Calculated properties

At the DFT (r2SCAN) level, Al3PAs2 (space group I-4m2) (+2% equibiaxial strain in (001)) shows a strain energy E_s of 6.694 meV/atom and a ⟨σ_∥⟩ (tension positive) of 2.386 GPa.
According to GFN1-xTB (tight binding), B4P2AsSb (space group P-4m2) (uniaxial strain ε = -3% along [001]) has a strain energy E_s of 8.343 meV/atom and a uniaxial normal stress (compression negative) of -6.584 GPa.
At the MACE-MPA-0 (machine-learned potential) level, Rh2O3(II)-type In2O3 (+1.5% equibiaxial strain in (001)) shows a strain energy E_s of 4.674 meV/atom and a ⟨σ_∥⟩ (tension positive) of 3.824 GPa.
At the DFT (PBEsol) level, SbAsN6 (space group R3) (+1.5% uniaxial strain along [11-20]) shows a strain energy E_s of 0.627 meV/atom and a uniaxial normal stress (compression negative) of 1.151 GPa.
According to MACE-MPA-0 (machine-learned potential), Ga2Al3PSb4 (space group R3m) (shear strain of +3% between the [0001] and [11-20] directions) has a strain energy E_s of 1.826 meV/atom and a shear stress component of 0.703 GPa.
At the PET-MAD-S 1.6 (machine-learned potential) level, TiNbMoCu (space group F-43m) (-1% equibiaxial strain in (001)) shows a strain energy E_s of 1.049 meV/atom and a ⟨σ_∥⟩ (tension positive) of -1.167 GPa.
At the PET-OMat-S+D3(BJ) (machine-learned potential) level, zinc-blende AlP (uniaxial strain ε = +1.2% along [111]) shows a strain energy E_s of 1.245 meV/atom and a uniaxial normal stress (compression negative) of 1.720 GPa.
According to DFT (r2SCAN), Föppl-structure LiO (uniaxial strain ε = -1.5% along [11-20]) has a strain energy E_s of 1.297 meV/atom and a uniaxial normal stress (compression negative) of -2.831 GPa.
At the SevenNet-l3i5 (machine-learned potential) level, BaSrAg4Ge2Si2 (space group Amm2) (+4.5% (001) biaxial strain, out-of-plane dimension fixed) shows a strain energy E_s of 28.95 meV/atom and a ⟨σ_∥⟩ (tension positive) of 4.111 GPa.
At the DFT (PBEsol) level, ordered Sr0.75Ca1.25As (space group C2) (shear strain of +1.12% between the [010] and [001] directions) shows a strain energy E_s of 0.216 meV/atom and a shear stress component of 0.216 GPa.
According to PET-OMAD-S (machine-learned potential), B2NP (space group Pmc21) (-3.6% equibiaxial strain in (100)) has a strain energy E_s of 47.03 meV/atom and a ⟨σ_∥⟩ (tension positive) of -25.06 GPa.
At the WC level, SnPbGe3Si3 (space group Pm) (-0.8% equibiaxial strain in (001)) shows a strain energy E_s of 1.478 meV/atom and a ⟨σ_∥⟩ (tension positive) of -1.140 GPa.
According to DFT (LDA), dreyerite (BiVO4) (+2.25% equibiaxial strain in (001)) has a strain energy E_s of 8.437 meV/atom and a ⟨σ_∥⟩ (tension positive) of 4.300 GPa.
According to DFT (PBEsol), Sc6AlN7 (space group Immm) (+0.8% equibiaxial strain in (001)) has a strain energy E_s of 2.114 meV/atom and a ⟨σ_∥⟩ (tension positive) of 3.882 GPa.
According to r2SCAN+SOC, HfPtPdCu (space group I-4m2) (+1.6% equibiaxial strain in (001)) (remark: doubtful) has a strain energy E_s of 5.882 meV/atom.
At the r2SCAN+D3(BJ) level, 1T-HfSe2 (+2% strain along the [0001] axis, no transverse cell relaxation) shows a strain energy E_s of 0.906 meV/atom and a uniaxial normal stress (compression negative) of 0.631 GPa.
According to r2SCAN+SOC, Ba3PtO4 (space group I4/mmm) (-1% equibiaxial strain in (001)) has a strain energy E_s of 3.625 meV/atom and a ⟨σ_∥⟩ (tension positive) of -3.247 GPa.
At the rVV10 level, In2TeS4 (space group C2/m) (-2.25% (001) biaxial strain, out-of-plane dimension fixed) shows a strain energy E_s of 5.638 meV/atom and a ⟨σ_∥⟩ (tension positive) of -1.604 GPa.
At the DFT (r2SCAN) level, GaAlP2 (space group I-42d) (+3% biaxial strain in the (001) plane) shows a strain energy E_s of 15.41 meV/atom and a ⟨σ_∥⟩ (tension positive) of 3.960 GPa.
At the DFT (r2SCAN) level, TaNi5 (space group P-62m) (uniaxial strain ε = -4.5% along [0001]) shows a strain energy E_s of 23.36 meV/atom and a uniaxial normal stress (compression negative) of -14.51 GPa.
According to GAM, Ba2Zn2AsSbF2 (space group P4mm) (uniaxial strain ε = -1.5% along [100]) has a strain energy E_s of 1.370 meV/atom and a uniaxial normal stress (compression negative) of -1.139 GPa.
At the DFT (PBEsol) level, LuScAs2O8 (space group I-4m2) (shear strain of +1.5% between the [001] and [100] directions) shows a strain energy E_s of 0.634 meV/atom and a shear stress component of 1.124 GPa.
At the EAM (force field) level, AgCu8 (space group I4/mmm) (+0.8% equibiaxial strain in (001)) shows a strain energy E_s of 0.535 meV/atom and a ⟨σ_∥⟩ (tension positive) of 0.844 GPa.
At the DFT (PBEsol) level, ScGa2AlN4 (space group P-4m2) (-3% (110) biaxial strain, out-of-plane dimension fixed) shows a strain energy E_s of 28.39 meV/atom and a ⟨σ_∥⟩ (tension positive) of -13.07 GPa.
According to PET-OMat-S (machine-learned potential), Sr2AlNbO6 (space group Fm-3m) (uniaxial strain ε = +0.8% along [110]) has a strain energy E_s of 0.626 meV/atom and a uniaxial normal stress (compression negative) of 2.026 GPa.
At the SevenNet-l3i5 (machine-learned potential) level, Cu3PSe4 (space group P-43m) (+0.5% equibiaxial strain in (001)) shows a strain energy E_s of 0.166 meV/atom and a ⟨σ_∥⟩ (tension positive) of 0.250 GPa.
According to rVV10, YHBr2 (space group P63/mmc) (+1.2% equibiaxial strain in (0001)) has a strain energy E_s of 2.264 meV/atom and a ⟨σ_∥⟩ (tension positive) of 1.324 GPa.
According to DFT (PBEsol), LaAgMo2O8 (space group I-4) (-1.5% equibiaxial strain in (001)) has a strain energy E_s of 2.788 meV/atom and a ⟨σ_∥⟩ (tension positive) of -2.241 GPa.
At the r2SCAN+rVV10 level, 2H-MoTe2 (+2% strain along the [11-20] axis, no transverse cell relaxation) shows a strain energy E_s of 3.676 meV/atom and a uniaxial normal stress (compression negative) of 2.361 GPa.
According to Stillinger-Weber (force field), CdZn3Se3Te (space group P3m1) (uniaxial strain ε = +0.75% along [11-20]) has a strain energy E_s of 0.384 meV/atom and a uniaxial normal stress (compression negative) of 0.656 GPa.
According to PET-OMat-S+D3(BJ) (machine-learned potential), MgGeN2 (space group R-3m) (-1% equibiaxial strain in (10-10)) has a strain energy E_s of 2.681 meV/atom and a ⟨σ_∥⟩ (tension positive) of -4.585 GPa.
At the MACE-MPA-0 (machine-learned potential) level, ordered SnSe0.5S1.5 (space group R-3m) (-1.2% equibiaxial strain in (0001)) shows a strain energy E_s of 1.976 meV/atom and a ⟨σ_∥⟩ (tension positive) of -1.084 GPa.